NiMg2N2 (No. 12)
functional: DFT-r2SCAN
mean distance d_avg of the 3 nearest atoms from the Ni site: 1.854 Å